Compound  Symmetry  Method  net magnetic moment μ [μ_B/atom]
orthorhombic GaSe  Pmn21, #31  vdW-DF-cx  0.0